DFT results

formula	space group	system	functional	remark	relaxation volume [Å³]
Ta₂N	P3̄1m, #162	chlorine in an interstitial position (Clᵢ), Cl in another low-energy site, 6×Ta + 1×N coordination, host N moved off the lattice sites, 2.06 Å away from the nearest ideal Ta site	r2SCAN meta-GGA	rough, from a coarse k-mesh	13.8